Crystal	System	Theory	Remark	Result
α-cristobalite SiO2(101) surface with a single-silanol density of 4.9 nm⁻²	reaction O-HfBr3* + H2S → O-HfBr2(SH)* + HBr (co-reactant's ligand exchange; following O-H* + HfBr4 → O-HfBr3* + HBr; the grafted Hf is bonded to one O and one OH of the surface), slab model with a 1.63 nm² lateral cell	ωB97M-V//r2SCAN+rVV10	r2SCAN+rVV10 missed its lab check on barriers	activation barrier (from the adsorbed state) 1.22 eV; transition-state energy (relative to the separated reactants) 0.71 eV; reverse barrier (from the adsorbed products) 0.26 eV; overall barrier (largest rise from any state to a later one, desorption included) 1.22 eV
wurtzite aluminum nitride	Ru interstitial defect (Ru(i))	r2SCAN meta-GGA	-	Bader charge of the Ru atom (defect charge +3) 0.69 e; Bader charge of the Ru atom (defect charge +2) 0.35 e; Bader charge of the Ru atom (defect charge +1) -0.07 e; Bader charge of the Ru atom (defect charge 0) -0.52 e; Bader charge of the Ru atom (defect charge -1) -1.05 e; Bader charge of the Ru atom (defect charge -2) -1.65 e
gas-phase reaction As(vinyl)3 → AsH(vinyl)2 + C2H2	-	transition-state theory on r2SCAN-D4//PBE0-D3(BJ)	not checked against measurements	log10 of the high-pressure rate constant in s⁻¹ (200 °C) -23.6; log10 of the high-pressure rate constant in s⁻¹ (300 °C) -17.2; log10 of the high-pressure rate constant in s⁻¹ (400 °C) -12.7
a-Al2O3 (7.2 OH/nm²)	reaction [C2H5O]* + MoOCl4 → Cl* + [C2H5O]MoOCl3 at a full inhibitor layer of ethanol (bound by EtOH + OH* → C2H5O* + H2O; 5.4 per nm²), less one molecule per cell,, A = 1.11 nm², P = 10 Pa	transition-state theory on rev-vdW-DF2//r2SCAN+rVV10	not checked against measurements; an unconfirmed saddle; in the adsorbed product the ligand only bridges to the surface; one patch of a glass that a learned potential made; the slab has a lower form; with estimated vibrations	log10 of the reverse rate constant in s⁻¹ (400 °C) 11.0
polar o-ZrO2 with 3.12% of the cations replaced by Cd and 1.56% of the O sites left vacant as compensation	σ = 0, single SQS configuration, Zr31CdO63	r2SCAN+rVV10	-	effective coordination number of Cd 5.7; mean bond length of Cd 2.277 Å; effective coordination number of Zr 6.7; mean bond length of Zr 2.143 Å; effective coordination number of O 3.4; mean bond length of O 2.144 Å
non-crystalline Ga-Zn oxide of metal composition Ga:Zn = 1:2	O atom (neighbours Ga at 1.86 Å (which has 4 O), Ga at 1.88 Å (4 O), Zn at 2.02 Å (4 O); 3.78 Å from the defect) at an O vacancy (charge 0; the missing O was bonded to 1 Ga and 2 Zn; nearest metals Zn at 1.4 Å, Ga at 1.5 Å, Zn at 2.2 Å, Ga at 3.2 Å and Ga at 3.5 Å)	r2SCAN meta-GGA	not checked against measurements; a learned potential made the glass; with the core hole its sign may differ	initial-state O 1s binding-energy shift (relative to its element's mean in the defect-free film) 0.44 eV; initial-state O 1s binding-energy shift (relative to the same atom without the defect) -0.44 eV
conversion of adsorbed CH3C(CH3)O and adsorbed oxygen into adsorbed CH3C(CH2)O and adsorbed OH on Ru(0001)	-	rev-vdW-DF2	not checked against measurements	reaction energy (each species adsorbed separately) 0.11 eV
a-HfO2 (6.7 OH/nm²)	reaction HfCl4 → HfCl3* + Cl* at a full inhibitor layer of benzenethiol (bound by PhSH + OH* → C6H5S* + H2O; 4.2 per nm²), less one molecule per cell,, A = 1.19 nm², P = 10 Pa	transition-state theory on HSE06-D3(BJ)//r2SCAN+rVV10	not checked against measurements; one patch of a glass that a learned potential made; the top may be a constrained point on the way into the layer; with estimated vibrations	log10 of the rate constant of the reaction from the adsorbed state in s⁻¹ (250 °C) 3.7